Computed values

1. amorphous oxide of Ga and Zn in the atomic ratio 5:1, Ga atom (neighbours O at 1.87, 1.93, 1.96 and 2.05 Å; H at 1.63 Å; nearest metal Ga at 2.88 Å; 1.63 Å from the defect) at an O vacancy with one H 2.1 Å away (charge -1; as H on metal; the missing O was bonded to 3 Ga; the metals nearest to the vacant site are Ga at 1.5 Å, Ga at 1.7 Å, Ga at 2.5 Å, Ga at 3.5 Å and Zn at 3.5 Å): r²SCAN ΔSCF (remark: not checked against measurements; a learned potential made the glass; metals trap two of the electrons; without the cell's charged background, about 0.2 eV higher per unit of positive charge) core-level Ga 2p binding-energy shift (relative to its element's mean in the defect-free film) -0.21 eV
2. amorphous Ga-Zn oxide (Ga:Zn = 1:1), metal with a share of the trapped electrons at an O vacancy (charge 0): r²SCAN ΔSCF (remark: not checked against measurements; a learned potential made the glass; some sites include a lasting rearrangement of the glass) core-level Ga 2p binding-energy shift (relative to its element's mean in the defect-free film, mean over 38 sites where that is Ga) -0.31 eV, core-level Ga 2p binding-energy shift (relative to its element's mean in the defect-free film, lowest of 38 sites where that is Ga) -0.98 eV, core-level Ga 2p binding-energy shift (relative to its element's mean in the defect-free film, highest of 38 sites where that is Ga) 0.14 eV, scatter (1σ) of the core-level Ga 2p binding-energy shift (over 38 sites where that is Ga) 0.25 eV, core-level Zn 2p binding-energy shift (relative to its element's mean in the defect-free film, mean over 21 sites where that is Zn) 0.16 eV, core-level Zn 2p binding-energy shift (relative to its element's mean in the defect-free film, lowest of 21 sites where that is Zn) -0.37 eV
3. amorphous oxide of In and Ga in the atomic ratio 1:5, Ga atom (neighbours O at 1.85, 1.86, 1.90 and 2.21 Å; H at 1.67 Å; nearest metal Ga at 2.94 Å; 1.67 Å from the defect) at an O vacancy holding two H (charge 0; as two H on metals; the missing O was bonded to 3 Ga; nearest metals Ga at 1.9 Å, Ga at 1.9 Å, Ga at 2.1 Å, Ga at 3.1 Å and Ga at 3.6 Å): LAK ΔSCF on r²SCAN geometries (remark: not checked against measurements; a learned potential made the glass) core-level Ga 2p binding-energy shift (relative to its element's mean in the defect-free film) -0.19 eV
4. zinc-blende GaP (F-43m), vacancy of P next to interstitial H, charge 0, atom: Ga with 1 H at 1.90 Å and 3 P at 2.32 to 2.41 Å, 1.9 Å from the defect: r²SCAN ΔSCF (remark: such values missed their lab check, which had only other elements; one k-point can split like atoms by about 0.3 eV) core-level Ga 2p binding-energy shift (relative to the perfect crystal) 0.36 eV, initial-state part of the Ga 2p shift (relative to the perfect crystal) 0.40 eV, final-state (screening) part of the Ga 2p shift (relative to the perfect crystal) -0.04 eV
5. β-gallium oxide, Cr on the Ga site (Cr<sub>Ga</sub>), charge +3, on the Ga site with 4 O at 1.84 to 1.87 Å, atom: Ga with 6 O at 1.88 to 2.37 Å, 3.6 Å from the defect: HSE06 ΔSCF on r²SCAN geometries (remark: such values missed their lab check, which had only other elements) core-level Ga 2p binding-energy shift (relative to the same site in the perfect crystal) 1.11 eV, core-level Ga 2p binding-energy shift (relative to the mean over Ga's sites in the perfect crystal) 1.07 eV
6. GaN (gallium nitride), Ag at an interstitial site (Ag<sub>i</sub>), charge +1, atom: Ga with 4 N at 1.86 to 2.11 Å, 1 Ag at 2.29 Å and 3 Ga at 2.58 to 2.68 Å, part of the defect: PBEsol ΔSCF on r²SCAN geometries (remark: such values missed their lab check, which had only other elements) core-level Ga 2p binding-energy shift (relative to the perfect crystal) 1.09 eV
7. non-crystalline In–Ga–Zn oxide with [In]:[Ga]:[Zn] = 3:1:1, nearest metal to an H on metal at an O vacancy holding one H (charge -1; with two electrons trapped on metals): LAK ΔSCF on r²SCAN geometries (remark: not checked against measurements; a learned potential made the glass; without the cell's charged background, about 0.2 eV higher per unit of positive charge; most sites may ionize in a larger cell; some sites include a lasting rearrangement of the glass; most sites are probably less stable than at charge +1) core-level Ga 2p binding-energy shift (relative to its element's mean in the defect-free film, mean over 5 sites where that is Ga) -0.24 eV, core-level Ga 2p binding-energy shift (relative to its element's mean in the defect-free film, lowest of 5 sites where that is Ga) -0.62 eV, core-level Ga 2p binding-energy shift (relative to its element's mean in the defect-free film, highest of 5 sites where that is Ga) 0.05 eV, core-level In 3d binding-energy shift (relative to its element's mean in the defect-free film, mean over 11 sites where that is In) -0.03 eV, core-level In 3d binding-energy shift (relative to its element's mean in the defect-free film, lowest of 11 sites where that is In) -0.33 eV, core-level In 3d binding-energy shift (relative to its element's mean in the defect-free film, highest of 11 sites where that is In) 0.32 eV
8. amorphous oxide of In and Ga in the atomic ratio 1:2, Ga atom (neighbours O at 1.85, 1.87, 1.87 and 1.90 Å; nearest metal Ga at 3.09 Å; 2.34 Å from the defect) at an O vacancy (charge +2; the missing O was bonded to 1 In and 2 Ga; nearest metals Ga at 2.0 Å, Ga at 2.3 Å, In at 2.5 Å, Ga at 2.9 Å and Ga at 3.1 Å): LAK ΔSCF on r²SCAN geometries (remark: not checked against measurements; a learned potential made the glass; without the cell's charged background, about 0.2 eV higher per unit of positive charge) core-level Ga 2p binding-energy shift (relative to its element's mean in the defect-free film) 0.54 eV